Within harmonic transition-state theory on rev-vdW-DF2, CH2NH* → CH2N* + H* on Ru(10-11) (remark: this method missed its lab check on barriers) is found to have a log10 k_fwd (s⁻¹) at 200 °C of 3.2, a log10 k_fwd (s⁻¹) at 300 °C of 5.0, a log10 k_fwd (s⁻¹) at 400 °C of 6.3, a base-10 logarithm of the per-site reverse rate constant in s⁻¹ at 300 °C and unit coverages of 1.7 and a common logarithm of the reaction probability per molecule striking the surface from the gas at 300 °C of 0.0.
Within harmonic transition-state theory on optB88-vdW//rev-vdW-DF2, the elementary reaction Mo(acac)3(ads) → Mo(CH3C(O)CC(CH3)O)(acac)2(ads) + H(ads) on the Mo(110) surface (acac: acetylacetonate) (remark: the same calculation in rev-vdW-DF2 missed its lab check on barriers) is found to have a log10 k_fwd (s⁻¹) at 200 °C of 7.8, a log10 k_fwd (s⁻¹) at 300 °C of 8.8, a log10 k_fwd (s⁻¹) at 400 °C of 9.6, a base-10 logarithm of the per-site reverse rate constant in s⁻¹ at 300 °C and unit coverages of 5.4 and a common logarithm of the reaction probability per molecule striking the surface from the gas at 300 °C of 0.0.